r2SCAN+rVV10 on rev-vdW-DF2 geometries gives an ordered monolayer of the phosphonic acid C18H39O3P (R-PO(OH)2 → RPO3H* + H*, R = octadecyl, H* on a surface anion) on pristine (010) surface of β-Ga2O3 (Γ = 2.91 molecules nm⁻², 2/cell) (remark: not checked against measurements; the uncoated surface has a lower, rebuilt form; protons moved, so the layer isn't quite the equation's product; includes a rearrangement of the surface) a monolayer formation energy per molecule from the uncoated substrate and the vapor (negative values favorable) of -5.61 eV.

optB88-vdW on rev-vdW-DF2 geometries predicts that an ordered monolayer of the carboxylic acid C12H22O2 (R-COOH → RCOO* + ½ H2, R = undec-10-enyl) on adsorbate-free Cu(100) surface (Γ = 5.26 molecules nm⁻², 2/cell) (remark: not checked against measurements) has a monolayer formation energy per molecule from the uncoated substrate and the vapor (negative values favorable) of -2.26 eV.

BEEF-vdW on rev-vdW-DF2 geometries gives an ordered monolayer of the thiol C11H24OS (R-SH → RS* + H*, R = 11-hydroxyundecyl, H* on a surface anion) on clean rutile TiO2(110) (Γ = 2.61 molecules nm⁻², 1/cell) (remark: not checked against measurements; sensitive to the slab's thickness) a monolayer formation energy per molecule from the uncoated substrate and the vapor (negative values favorable) of -1.13 eV.

optB88-vdW on rev-vdW-DF2 geometries predicts that an ordered monolayer of the carboxylic acid C12H24O3 (R-COOH → RCOO* + H*, R = 11-hydroxyundecyl, H* on a surface anion) on clean rutile SnO2(110) (Γ = 4.66 molecules nm⁻², 2/cell) (remark: not checked against measurements; sensitive to the slab's thickness; not every molecule is bonded to the surface; protons moved, so the layer isn't quite the equation's product) has a monolayer formation energy per molecule from the uncoated substrate and the vapor (negative values favorable) of -3.29 eV.

optB88-vdW on rev-vdW-DF2 geometries gives an ordered monolayer of the phosphonic acid C6H7O3P (R-PO(OH)2 → RPO3H* + ½ H2, R = phenyl) on pristine TiC(100) (Γ = 3.57 molecules nm⁻², 1/cell) (remark: not checked against measurements) a monolayer formation energy per molecule from the uncoated substrate and the vapor (negative values favorable) of -2.44 eV.

optB88-vdW on rev-vdW-DF2 geometries predicts that an ordered monolayer of the carboxylic acid C9H18O2 (R-COOH → RCOO* + ½ H2, R = octyl) on pristine RuAl(110) (Γ = 3.99 molecules nm⁻², 1/cell) (remark: not checked against measurements; r2SCAN+rVV10's magnetism here may be an artefact) has a monolayer formation energy per molecule from the uncoated substrate and the vapor (negative values favorable) of -2.32 eV.

BEEF-vdW on rev-vdW-DF2 geometries predicts that an ordered monolayer of the thiol C2H6S (R-SH → RS* + ½ H2, R = ethyl) on pristine NiAl(110) (Γ = 3.46 molecules nm⁻², 2/cell) (remark: not checked against measurements) has a monolayer formation energy per molecule from the uncoated substrate and the vapor (negative values favorable) of -0.90 eV and a WF of the uncoated surface of 4.91 eV.

rev-vdW-DF2 gives an ordered monolayer of the carboxylic acid C13H26O2 (R-COOH → RCOO* + ½ H2, R = dodecyl) on bare CoSi2(111), ending in a Si-Co-Si trilayer (4.1 molecules per nm², 2 per cell) (remark: not checked against measurements) a monolayer formation energy per molecule from the uncoated substrate and the vapor (negative values favorable) of -2.17 eV, an area-normalized reaction energy with respect to the uncoated substrate and the vapor (negative values favorable) of -8.9 eV/nm² and a WF of the uncoated surface of 5.32 eV.

optB88-vdW on rev-vdW-DF2 geometries predicts that an ordered monolayer of the thiol C8H18S (R-SH → RS* + H*, R = octyl, H* on a surface anion) on pristine MgO(100) (Γ = 3.79 molecules nm⁻², 1/cell) (remark: not checked against measurements; protons moved, so the layer isn't quite the equation's product) has a monolayer formation energy per molecule from the uncoated substrate and the vapor (negative values favorable) of -1.41 eV.

rev-vdW-DF2 gives an ordered monolayer of the thiol C6H5F9S (R-SH → RS* + ½ H2, R = 1H,1H,2H,2H-perfluorohexyl) on bare Ru(0001) (2.65 molecules per nm², 1 per cell) (remark: not checked against measurements) a monolayer formation energy per molecule from the uncoated substrate and the vapor (negative values favorable) of -2.66 eV, an area-normalized reaction energy with respect to the uncoated substrate and the vapor (negative values favorable) of -7.0 eV/nm² and a WF of the uncoated surface of 5.35 eV.

BEEF-vdW on rev-vdW-DF2 geometries predicts that an ordered monolayer of the alcohol C12H26O (R-OH → RO* + H*, R = dodecyl, H* on a surface anion) on clean rutile GeO2(110) (Γ = 3.74 molecules nm⁻², 2/cell) (remark: not checked against measurements; sensitive to the slab's thickness; protons moved, so the layer isn't quite the equation's product) has a monolayer formation energy per molecule from the uncoated substrate and the vapor (negative values favorable) of -1.88 eV.

rev-vdW-DF2 predicts that an ordered monolayer of the amine C18H39N (R-NH2 → RNH2*, R = octadecyl) on adsorbate-free Ag(111) surface (Γ = 5.56 molecules nm⁻², 2/cell) (remark: not checked against measurements; not every molecule is bonded to the surface) has a monolayer formation energy per molecule from the uncoated substrate and the vapor (negative values favorable) of -1.97 eV and an area-normalized reaction energy with respect to the uncoated substrate and the vapor (negative values favorable) of -11.0 eV/nm².

rev-vdW-DF2 gives an ordered monolayer of the carboxylic acid C13H26O2 (R-COOH → RCOO* + H*, R = dodecyl, H* on a surface anion) on bare AlN(10-10) (3.24 molecules per nm², 1 per cell) (remark: not checked against measurements) a monolayer formation energy per molecule from the uncoated substrate and the vapor (negative values favorable) of -5.43 eV and an area-normalized reaction energy with respect to the uncoated substrate and the vapor (negative values favorable) of -17.6 eV/nm².

optB88-vdW on rev-vdW-DF2 geometries predicts that an ordered monolayer of the phosphonic acid C10H6F17O3P (R-PO(OH)2 → RPO3H* + H*, R = 1H,1H,2H,2H-perfluorodecyl, H* on a surface anion) on pristine GaN(10-10) (Γ = 3.04 molecules nm⁻², 1/cell) (remark: not checked against measurements; protons moved, so the layer isn't quite the equation's product) has a monolayer formation energy per molecule from the uncoated substrate and the vapor (negative values favorable) of -6.47 eV.

BEEF-vdW on rev-vdW-DF2 geometries gives an ordered monolayer of the silanetriol C11H24O3Si (O-H* + R-Si(OH)3 → O-Si(OH)2R* + H2O, R = undec-10-enyl) on 4H-SiC(0001), with one OH on each top Si atom (3.49 molecules per nm², 2 per cell) (remark: not checked against measurements; on the hexagonally stacked one of this polytype's two terraces; the silanes aren't cross-linked) a monolayer formation energy per molecule from the uncoated substrate and the vapor (negative values favorable) of -0.74 eV.

optB88-vdW on rev-vdW-DF2 geometries predicts that an ordered monolayer of the thiol C10H5F17S (R-SH → RS* + ½ H2, R = 1H,1H,2H,2H-perfluorodecyl) on bare Ir(111) (2.24 molecules per nm², 1 per cell) (remark: not checked against measurements; a thicker slab probably binds a little more strongly) has a monolayer formation energy per molecule from the uncoated substrate and the vapor (negative values favorable) of -2.77 eV.

optB88-vdW on rev-vdW-DF2 geometries gives an ordered monolayer of the alkyne C10H18 (C-H* + R-C≡CH → C-CH=CHR*, R = octyl) on H-covered diamond(111) with one H per top C site (Γ = 5.21 molecules nm⁻², 2/cell) (remark: not checked against measurements) a monolayer formation energy per molecule from the uncoated substrate and the vapor (negative values favorable) of -2.09 eV.